Formula; Case; Method; Remark; Result
regular Si-Si bond site with sulfur added near the interface between SiO2 and a (001)-oriented Si substrate (model 3); 1.6 Å on the silicon side of interface no. 1; HSE06 hybrid DFT; "one site in one model; not checked against measurements"; "E_b(S) at constant q = 0 (vs. free S atom, E_b > 0 means bound) 3.45 eV; energy gained on binding a free sulfur atom when the Fermi level lies at the valence band maximum of silicon 3.45 eV; S detachment energy to a free atom (electron chemical potential at Si midgap, positive if bound) 3.45 eV; BE relative to gas-phase atomic S (E_C − E_F = 0 in Si, positive = favorable binding) 3.45 eV"
V_O with added S near the a-SiO2/a-InGaZnO4 interface (model 2); within non-crystalline InGaZnO4, 2.3 Å from interface no. 1; r2SCAN meta-GGA; "one site in one model; includes a wider rearrangement of the stack; not checked against measurements"; E_b(S) at constant q = 0 (vs. free S atom, E_b > 0 means bound) 4.84 eV
an O vacancy with added S near the interface of amorphous Al2O3 on amorphous InGaZn4O7; 0.1 Å into the amorphous Al2O3 from interface 1; HSE06 hybrid DFT; "one site in one model; not checked against measurements"; E_b(S) at constant q = +1 (vs. free S atom, E_b > 0 means bound) 3.25 eV
O-deficient site (V_O) with added S close to the a-Al2O3/a-InGaZnO4 interface; within non-crystalline InGaZnO4, 6.4 Å from interface no. 1; HSE06 hybrid DFT; "one site in one model; the defect moves or rebonds away from this site; a lower structure may be missing; not checked against measurements"; energy released on binding a free S atom, with the Fermi level at the conduction-band minimum of amorphous InGaZnO4 2.50 eV